Simulation summary

AlN(10-10) surface terminated by one OH per top-layer Al and one H per top-layer N, reaction O-H* + Ti(NMe2)4 → O-Ti(NMe2)3* + HNMe2 (first ligand exchange), slab model with a 0.93 nm² lateral cell by rev-vdW-DF2//r2SCAN+rVV10 (remark: r2SCAN+rVV10 missed its lab check on barriers; a lower path may exist; other bonds change too) -> ΔE‡_rev (adsorbed products) 0.49 eV
hydroxylated rutile SnO2(110) at terminal and bridging OH coverages of 4.7 and 4.7 per nm², reaction O-Sn(tBu)(NMe2)2* + H2O → O-Sn(tBu)(NMe2)(OH)* + HNMe2 (co-reactant's ligand exchange; following O-H* + Sn(tBu)(NMe2)3 → O-Sn(tBu)(NMe2)2* + HNMe2; the grafted Sn is bonded to one O of the surface), slab model with a 1.29 nm² lateral cell by RPBE//r2SCAN+rVV10 (remark: r2SCAN+rVV10 missed its lab check on barriers; a lower path may exist; other bonds change too; sensitive to the slab's thickness) -> ΔE‡_rev (adsorbed products) 0.62 eV, ΔE‡_overall, largest rise from any state to a subsequent one, desorption step included 0.57 eV
Si dangling bond (three Si back-bonds) near the interface of SiO2 on Si0.75Ge0.25(001) coherently strained to Si, 0.8 Å into the Si0.75Ge0.25 from interface 2, total charge +1, reaction: Si-H → H in one of that atom's back bonds by HISS (remark: one path at one site in one model; the products have a lower arrangement; the same calculation in HSE06 missed its lab check) -> activation energy for the reverse reaction, E_a,r 0.28 eV
SiO2 on Si(001), Si dangling bond (backed by three Si, a centre of the Pb family) near the interface, 0.9 Å into the Si from interface 1, total charge 0, reaction: Si-H + H2O → Si-OH + H2 by DFT (r2SCAN) (remark: one path at one site in one model; not checked against measurements) -> activation energy for the reverse reaction, E_a,r 1.98 eV